First-principles data

[r²SCAN+rVV10//rev-vdW-DF2] adsorbed AlH2I on Al-terminated Al3Ti(110) (remark: the same calculation in rev-vdW-DF2 missed its lab check): binding energy to the surface (negative if bound) = -2.28 eV, energy of formation from Al(s), HI(g) and H2(g) = -2.27 eV
[r²SCAN] amorphous InGaZnO4 cooled from the melt at 270 K/ps, Ga atom (neighbours O at 1.84, 1.85, 1.99 and 2.10 Å; nearest metal In at 2.98 Å; 2.04 Å from the defect) with the most spin in its sphere at an O vacancy (charge +1; the missing O was bonded to 2 In and 1 Ga; nearest metals Ga at 2.0 Å, In at 2.3 Å, In at 2.6 Å, Zn at 2.8 Å and In at 3.1 Å) (remark: a learned potential made the glass; this form is never the stable one in HSE06): Ns↑ − Ns↓ in the atom's PAW sphere = 0.047 electrons, p contribution to the atom's net spin in its projector augmented-wave (PAW) sphere = 0.042 electrons, d contribution to the atomic spin moment inside the PAW sphere = 0.005 electrons
[rev-vdW-DF2] H-elimination step cyclo[CCH(O)CHCHCHCH]* → cyclo[CCH(O)CCHCHCH]* + H* on an Mo(111) slab (remark: this method missed its lab check): ETS − EIS, with the adsorbed reactant as initial state = 0.83 eV
[PBE0-D3(BJ)/SMD//B3LYP-D4] the aqueous cleavage of the Si-O bond of Si(OH)3-OSiF3 (a cluster model of SiO2) by OH⁻, 3 further explicit waters, etchant at 1 mol/L, associative path (remark: this method missed its lab check): Gibbs energy change ΔG for forming the prereaction complex from the separated reactants at 25 °C = -28.0 kJ mol⁻¹, Gibbs free energy of the first transition state (Si-O bond formation and 2 H transfers) relative to the separated reactants at 25 °C = 28.3 kJ mol⁻¹, Gibbs free energy change for forming the intermediate adduct from the separated reactants at 25 °C = -14.2 kJ mol⁻¹, G_rel(TS2) at 25 °C (Si–O bond rupture, isolated reactants = 0) = -3.2 kJ mol⁻¹, G(product complex) − G(separated reactants) at 25 °C = -46.4 kJ mol⁻¹
[rev-vdW-DF2] elementary step RhCl(CO)2* → Rh(CO)2* + Cl* on O-covered Rh(111) with 9.9 preadsorbed O atoms per nm², 1.01 nm² cell (remark: the layer rearranges into a higher form than its reference, and a lower one may exist; the search may have missed a lower arrangement of the layer): d(Rh–Cl) at the transition state for the bond being cleaved = 2.77 Å, magnitude of the imaginary frequency at the transition state in the rigid-slab approximation = 38 cm⁻¹, total net Bader charge of the adsorbed species in the TS geometry = 0.23 e, ZPE(TS) − ZPE(reactant state) = -0.03 eV
[r²SCAN] AlN, calcium–vacancy pair moving on the aluminum sublattice, path: the lowest for long-range travel within one plane, charge -4 (remark: the pair may not be bound; not checked against measurements): diffusion barrier at -1.5% volume change under isotropic (hydrostatic) strain = 2.621 eV, diffusion barrier at +1.5% volume change under isotropic (hydrostatic) strain = 2.674 eV, diffusion barrier at -2% equibiaxial strain in the (001) plane = 2.543 eV, diffusion barrier at +2% equibiaxial strain in the (001) plane = 2.795 eV, migration energy at -1% strain under uniaxial stress along [100], most favorable orientation = 2.520 eV, migration energy at +1% strain under uniaxial stress along [100], most favorable orientation = 2.588 eV
[r²SCAN+rVV10] free-standing (-101) slab of monoclinic (P21/c) Hf0.5Zr0.5O2 with 8 cation layers, Hf and Zr in alternate planes, with 1 HCl taken up on each face per 35 Å² cell (remark: not checked against measurements; sensitive to the arrangement of H; the k-mesh can miss a band edge): mean ionization potential (IP) of the top and bottom surfaces = 8.00 eV, mean electron affinity of the two faces = 3.73 eV, calculated band gap (counting any surface states) = 4.28 eV
[LAK on r²SCAN geometries] Sn-doped β-Ga2O3 (C2/m, 8.33% of Ga sites substituted, 3.2×10²¹ cm⁻³), periodic array of neutral dopants, site beside 6 O, at the undoped r2SCAN lattice, site symmetry m, no spin-orbit coupling (remark: not checked against measurements): Fermi energy above the conduction band edge for jellium doping of the pure host to the same electron density = 1.889 eV
[transition-state theory with Eckart tunneling on PW6B95-D3(BJ)//ωB97X-D3(BJ)] gas-phase formation of Rh(OOH)(CO)2 and HCl from RhCl(CO)2 and H2O2 by protonolysis (remark: the same calculation in ωB97M-V missed its lab check on rates): log₁₀[k∞(100 °C)/(cm³ molec⁻¹ s⁻¹)] = -17.2, log₁₀[k∞(200 °C)/(cm³ molec⁻¹ s⁻¹)] = -16.6, log₁₀[k∞(300 °C)/(cm³ molec⁻¹ s⁻¹)] = -16.2, log₁₀[k∞(400 °C)/(cm³ molec⁻¹ s⁻¹)] = -15.9
[r²SCAN+rVV10] O-deficient Sn-doped monoclinic ZrO2 (P21/c), 3.12% of cations replaced by Sn and 3.12% of O sites vacant without charge compensation, stress-free, one quasi-random Zr31SnO62 cell: mean Sn charge state from Bader partitioning, positive for electron loss = 0.44 e, mean Zr charge state from Bader partitioning, positive for electron loss = 2.67 e, mean O charge state from Bader partitioning, positive for electron loss = -1.34 e
[RPBE] interstitial H solute at the [1-10] Σ11 (113) symmetric tilt grain boundary in C1 NiSi2, one solute atom per 0.72 nm² (remark: not checked against measurements): ΔW_sep per solute atom (Rice-Wang), solute at the most stable site of either fracture surface, negative for embrittlement = -0.57 eV
[transition-state theory on rev-vdW-DF2//r²SCAN+rVV10] clean TiN(100) surface, reaction Ru(EtCp)2 → C14H17Ru* + H* (by C-H scission, on the surface's metal atoms; Ru(EtCp)2 = bis(ethylcyclopentadienyl)ruthenium) at a full inhibitor layer of butanal (bound by butanal → C4H7O* + ½ H2; 5.6 per nm²), less one molecule per cell,, 1.78 nm² cell, gas at 10 Pa (remark: not checked against measurements; a higher saddle may lie on the way; an unconfirmed saddle; assumes that the H is carried off; with estimated vibrations): common logarithm of the net per-site reaction rate in s⁻¹ at 150 °C, competition from other reactions ignored = -23.8, common logarithm of the net per-site reaction rate in s⁻¹ at 250 °C, competition from other reactions ignored = -19.4, common logarithm of the net per-site reaction rate in s⁻¹ at 350 °C, competition from other reactions ignored = -16.4